Calculated properties

Compound	Symmetry	Case	Functional	Remark	Surface energy [J/m2]
orthorhombic chromium monoboride	-	(131) facet	DFT-r2SCAN	-	3.24
orthorhombic perovskite calcium manganite	-	(100) facet	DFT-r2SCAN	-	1.36
Al3Ca2Mn	C2	(111) facet	DFT-r2SCAN	-	1.02
Ag2BaO8Te2	C2	(11-1) facet	DFT-r2SCAN	perhaps lowered by a distortion	0.46
O4SbSc	P2/c	(11-1) facet	DFT-r2SCAN	-	1.21
FeMnMo	P4_122	(111) facet	DFT-r2SCAN	-	2.51
Cs10Rb2TiPb5Sn3S4	P1	(01-1) surface	r2SCAN+rVV10	may be polar	0.26
Cr4H10Mn5Tc	P4/m	(001) facet	DFT-r2SCAN	-	1.20
BiCuK2	Cmcm	(100) facet	DFT-r2SCAN	-	0.21
NaInO2	R-3m	(10-14) surface	DFT-r2SCAN	-	0.79
BCo9	Cmcm	(021) facet	DFT-r2SCAN	-	2.71
Na6O6W	R-3	(21-34) facet	DFT-r2SCAN	-	0.72